First-principles data

r2SCAN meta-GGA run on PbPd(IO3)4 [P1] finished: bulk modulus B = 26 GPa
r2SCAN+rVV10 run on UO2Br [Cmcm] finished: number of electrons in occupied 4p states per Br atom = 5.2, occupied Br 4p band centre relative to the VBM = -1.99 eV
r2SCAN+rVV10 run on strontium disulfide [C2/c] finished: electron effective mass = 0.40 m₀
r2SCAN meta-GGA run on HfRh2Au [P4/mmm] finished: shear modulus = 105 GPa, modulus of elasticity = 272 GPa, Poisson's coefficient ν = 0.29, calculated density = 15.3 g/cm3, bulk modulus −V(∂P/∂V) = 219 GPa, universal elastic anisotropy index = 0.37
r2SCAN meta-GGA run on Ag3Te2 [Ibam] finished: bare conduction-electron plasma energy Ep = 3.47 eV, smallest eigenvalue of the unscreened plasma frequency tensor = 1.77 eV, energy of the lowest-lying plasmon = 1.76 eV, transparency bandwidth above the plasmon resonance = 0.00 eV, solar absorptivity of the opaque material = 55 %, T_lum (film thickness 10 nm) = 56 %
HSE06 hybrid DFT run on NaZnPuO5 [C2/c] finished: theoretical bandgap = 2.79 eV
r2SCAN+rVV10 run on Ba3Bi2Te2S4 [R-3m] finished: volume per atom = 32.3 Å³ per atom
r2SCAN meta-GGA run on Nb3MoMn2 [P4/mmm] finished: density of states at the Fermi level = 0.57 per eV per atom
r2SCAN meta-GGA run on Ni2CuAgN [P4/mmm] finished: real part of the dielectric function at 633 nm = 5.7, imaginary part of the dielectric function at 633 nm = 14
HSE06 hybrid DFT run on Cu2ZrTeSeS [C2/m] finished: theoretical lowest direct bandgap = 0.86 eV, theoretical Eg (with SOC) = 0.72 eV, theoretical direct band gap with SOC = 0.86 eV
r2SCAN meta-GGA run on TaCr2 [P63/mmc] finished: heat of formation = 0.07 eV per atom [lab value: TaCr2 (phase not stated): formation enthalpy -6.45 kcal/mol (298 K)]
r2SCAN meta-GGA run on CoIr2Pd [R-3m] finished: ε2 at 0.5 eV excluding the intraband (Drude) term = 169, ε2 at 0.75 eV excluding the intraband (Drude) term = 117, ε2 at 1 eV excluding the intraband (Drude) term = 72, ε2 at 1.25 eV excluding the intraband (Drude) term = 57, ε2 at 1.5 eV excluding the intraband (Drude) term = 45, ε2 at 2 eV excluding the intraband (Drude) term = 25